Calculated properties

Task: estimate the r2SCAN+rVV10 result for the etch step (*O)3Si(CH3) + HF(g) + NH3(g) → (*O)3SiF + CH4(g) + NH3(g) (HF replacing CH3, with NH3 as the proton's relay) on amorphous SiO₂ with a surface Si-CH₃ density of 4.1 nm⁻² (surface Si with pre-reaction bonds to O of 1.61, 1.64 and 1.66 Å and to C of 1.84 Å, of which the 1.84 Å one breaks, lateral cell area 1.45 nm²) (remark: may include the release of crowding strain; one patch of a glass that a learned potential made; one site of one small amorphous model).
Answer: vacuum-referenced energy of the slab's highest occupied state after reaction and desorption of any volatile product -7.38 eV, lowest unoccupied eigenvalue of the reacted slab, referenced to the vacuum level, with no gas-phase products present -1.38 eV and Δμ per cell along the outward normal (final minus initial surface, any gaseous product removed) -0.23 e Å

Task: estimate the r2SCAN+rVV10 result for the etch step (*N)2SiF2 + H2O(g) → (*N)SiF2(OH) + *NH (H2O breaking the Si-N back bond; once the site has reacted with 1 HF) on amorphous Si3N4 with 4.3 NH2 and 4.3 NH per nm² (at the Si that starts bonded to F at 1.59, F at 1.61, N at 1.73 and N at 1.75 Å, whose 1.73 Å bond breaks, 1.16 nm² cell) (remark: one patch of a glass that a learned potential made; one site of one small amorphous model; the surface is metastable, as it has a lower form).
Answer: slab HOMO energy vs. vacuum before the reaction step -4.90 eV, E_LUMO (slab, before reaction, vs. vacuum) -0.87 eV, transition-state shift in the cell's outward dipole moment, referenced to the surface before the step 0.02 e Å and Hirshfeld charge at the saddle point on the Si atom taking part in the reaction 0.50 e

Task: estimate the r2SCAN+rVV10 result for the etch step (*Si)(*SiH)2SiH + HCl(g) → (*Si)(*SiH)SiHCl + *SiH2 (HCl breaking the Si-Si chain bond) on slab of Si(110) whose top-layer atoms are each capped with one H (A_cell = 1.25 nm²) (remark: its k-points omit Γ, so the gap may be too wide).
Answer: slab HOMO energy vs. vacuum before the reaction step -5.31 eV and E_LUMO (slab, before reaction, vs. vacuum) -3.23 eV